Formula, System, Theory, Remark, Bond dissociation energy at 0 K [eV]
gas-phase dissociation ZrCl(OMe)2 → ZrCl(OMe) + OCH3, -, CCSD(T)//ωB97X-D3(BJ), not checked against measurements; a ground state's spin is unsure, 5.36
gas-phase dissociation Ga(hfac) → Ga + hfac, hfac: hexafluoroacetylacetonato, ωB97M-V//ωB97X-D3(BJ), not checked against measurements, 4.58
the gas-phase dissociation SnHI2 → SnI2 + H, -, ωB97M-V//ωB97X-D3(BJ), not checked against measurements, 1.25
the gas-phase dissociation V(vinyl)Cl3 → VCl3 + C2H3, -, CCSD(T)//ωB97X-D3(BJ), not checked against measurements; some of this molecule's thresholds have a large triples correction, 2.32
gas-phase dissociation GaHMeCl → GaHMe + Cl, -, ωB97M-V//ωB97X-D3(BJ), not checked against measurements, 4.64
gas-phase dissociation Ru(EtCp)(CO)2 → Ru(CO)2 + EtCp, -, B2GP-PLYP-D3(BJ)//ωB97X-D3(BJ), not checked against measurements, 4.22
the gas-phase dissociation [ZnF2]2 → ZnF2 + ZnF2, -, ωB97M-V//ωB97X-D3(BJ), not checked against measurements, 1.31
gas-phase dissociation In(SiMe3)Cl2 → In(SiMe3)Cl + Cl, -, B2GP-PLYP-D3(BJ)//ωB97X-D3(BJ), not checked against measurements, 3.89
cleavage of the WO(OH)–OH bond in gas-phase WO(OH)2, -, CCSD(T)//ωB97X-D3(BJ), not checked against measurements, 5.31
gas-phase dissociation BCl2(NHMe) → BCl(NHMe) + Cl, -, PBE0-D3(BJ)//ωB97X-D3(BJ), not checked against measurements, 5.11
gas-phase dissociation ZrCl3(NHtBu) → ZrCl3 + NHtBu, -, r2SCAN-D4//ωB97X-D3(BJ), not checked against measurements, 4.00
the gas-phase dissociation ZnFI → ZnF + I, -, B2GP-PLYP-D3(BJ)//ωB97X-D3(BJ), not checked against measurements, 3.21
cleavage of the PtCl(CO)–CO bond in gas-phase PtCl(CO)2, -, ωB97M-V//ωB97X-D3(BJ), not checked against measurements, 0.80
cleavage of the B(SiH3)–SiH3 bond in gas-phase B(SiH3)2, -, r2SCAN-D4//ωB97X-D3(BJ), not checked against measurements; a structure keeps a stray imaginary mode, 3.39
"gas-phase dissociation 1,3-C4F6 → CF2CFCFCF + F", "parent molecule: hexafluoro-1,3-butadiene", PBE0-D3(BJ)//ωB97X-D3(BJ), not checked against measurements, 5.40
gas-phase dissociation Zn(NEtMe)2 → Zn(NEtMe) + NEtMe, -, PBE0-D3(BJ)//ωB97X-D3(BJ), not checked against measurements, 2.90
cleavage of the BCl2–OH bond in gas-phase BCl2(OH), -, PBE0-D3(BJ)//ωB97X-D3(BJ), not checked against measurements, 6.13
gas-phase dissociation W(iPr)F5 → WF5 + iPr, -, ωB97M-V//ωB97X-D3(BJ), not checked against measurements, 1.77
the gas-phase dissociation Se(NH2) → Se + NH2, -, r2SCAN-D4//ωB97X-D3(BJ), not checked against measurements, 2.74
the gas-phase dissociation FeI2(CO) → FeI(CO) + I, -, ωB97M-V//ωB97X-D3(BJ), not checked against measurements, 2.24
cleavage of the BH–CO bond in gas-phase BH(CO), -, CCSD(T)//ωB97X-D3(BJ), not checked against measurements, 1.59
splitting of a free SiF(SH) molecule into neutral Si(SH) and F fragments, -, CCSD(T)//ωB97X-D3(BJ), not checked against measurements, 6.12
splitting of a free GeH3I molecule into neutral GeH3 and I fragments, -, CCSD(T)//ωB97X-D3(BJ), not checked against measurements, 2.78
splitting of a free RuHCl3 molecule into neutral RuCl3 and H fragments, -, r2SCAN-D4//ωB97X-D3(BJ), not checked against measurements; a ground state's spin is unsure, 2.30